DFT results

formula; space group; method; calculated least direct gap [eV]; calculated band gap with spin-orbit coupling [eV]
CsHgSb; I4/mmm; hybrid DFT (HSE06); 1.22; 0.76